## CsLiI₂ (P4/nmm, #129), (001) slab, 10.5-Å-thick slab
r2SCAN results
surface energy: 0.1 J/m2

## TaPd (P4/nmm, #129), calcium replacing tantalum (Ca_Ta), 1/16 substitution
r2SCAN results
density of states within about 0.4 eV of the Fermi level: 0.458 states/eV per atom